With RPBE//rev-vdW-DF2, we obtain for the reaction Ru(cymene)* → Ru* + cymene* on Ru(10-15) (cymene: p-cymene) (remark: DFT didn't follow the whole path; an earlier saddle may be higher) an activation energy (Ea) relative to the adsorbed reactant state of 1.26 eV. With optB88-vdW//rev-vdW-DF2, we obtain for the surface reaction SiF2_ads → SiF_ads + F_ads on single-crystal Mo(111) (remark: the same calculation in rev-vdW-DF2 missed its lab check) an activation energy (Ea) relative to the adsorbed reactant state of 0.25 eV and an ETS − E(gas-phase reactant) of -2.64 eV.